{"compound": "Ca5As3H", "space_group": "P6_3/mcm", "method": "r2SCAN shifted to the HSE06 gap", "RI at 589 nm (polarization ⊥ c)": 3.47, "n (E ∥ c, λ = 589 nm)": 3.29}
{"compound": "PaAuBr6", "space_group": "P-1", "method": "r2SCAN+rVV10 shifted to the HSE06 gap", "principal refractive index at 589 nm (40° from b)": 2.14, "RI at 589 nm (29° from the c axis)": 2.14, "n(589 nm) at 25° from the a axis": 2.32}
{"compound": "BiSrO2Br", "space_group": "Cmcm", "method": "r2SCAN shifted to the HSE06 gap", "index of refraction along a at a wavelength of 589 nm": 2.10, "RI at 589 nm (along b)": 2.02, "n (E ∥ c, λ = 589 nm)": 2.14}
{"compound": "La2ONBr", "space_group": "C2/m", "method": "r2SCAN shifted to the HSE06 gap", "RI at 589 nm (18° from the c axis)": 2.12, "RI at 589 nm (along b)": 2.25, "n(589 nm) at 53° from the a axis": 2.28}
{"compound": "BeZnF4", "space_group": "I-4", "method": "r2SCAN shifted to the HSE06 gap", "RI at 589 nm (polarization ⊥ c)": 1.31, "n (E ∥ c, λ = 589 nm)": 1.30}
{"compound": "CoICl", "space_group": "Pna2_1", "method": "r2SCAN+U+rVV10 shifted to the HSE06 gap", "index of refraction along a at a wavelength of 589 nm": 1.99, "RI at 589 nm (along b)": 2.03, "n (E ∥ c, λ = 589 nm)": 2.09}
{"compound": "Sr2CoB2O6", "space_group": "C2/m", "method": "r2SCAN+U shifted to the HSE06 gap", "RI at 589 nm (14° from the c axis)": 1.74, "principal refractive index at 589 nm (5° from b)": 1.80, "n(589 nm) at 15° from the a axis": 1.82}
{"compound": "TiKF4", "space_group": "Pnma", "method": "r2SCAN+U shifted to the HSE06 gap", "index of refraction along a at a wavelength of 589 nm": 1.51, "RI at 589 nm (along b)": 1.46, "n (E ∥ c, λ = 589 nm)": 1.46}